[r2SCAN] MgTa2S4 [C2/m]: enthalpy of formation = -1.3 eV atom⁻¹